DFT results

r2SCAN gives Ag at the Σ5 (310)[001] symmetric tilt grain boundary in fcc Cu (substituting for Cu 1.1 Å from the boundary plane, one solute atom per 0.81 nm²) (remark: this method missed its lab check) an energy of the segregated solute minus that of the solute on a substitutional site in bulk Cu of -0.14 eV.